Within DFT-r2SCAN, Y2InGa2 in P4/mbm, no. 127 (element: H) is found to have an average H binding energy at interstitial sites of 0.16 eV per atom, a volumetric swelling on hydrogen uptake of 0.7 %, a moles of H atoms taken up per mole of host formula units of 0.5, a ΔE vs. competing phases (H-filled host) of 34 meV/atom and an abs(ΔV)/number of H atoms inserted of 1.5 Å³. BaSn2F6 in P-3m1, no. 164 was studied in DFT-PBE, where its magnetic moment per atom equals 0.00 μB per atom. LuThN2 in I41/amd, no. 141 was studied in DFT-r2SCAN, where its E_form equals -1.80 eV per atom. Na2PtH4 in P4/mmm, no. 123 was studied in DFT-HSE06, where its magnetic moment per atom equals 0.00 μB per atom. Within DFT-r2SCAN, Ni2ZnGa in P4/mmm, no. 123 is found to have a D_calc of 8.92 g cm⁻³, an energy relative to competing phases of 13 meV/atom, an atomization energy per atom of 3.72 eV per atom and a DOS(E_F) of 0.50 per eV per atom. Ba3BiN in Pm-3m, no. 221 was studied in DFT-r2SCAN, where its volume equals 34.1 Å3/atom. Ba2AlH7 in C2/c, no. 15 was studied in DFT-r2SCAN, where its E_form equals -0.54 eV per atom. Within DFT-r2SCAN, SrMg4S5 in R-3m, no. 166 is found to have a calculated electronic band gap of 2.86 eV.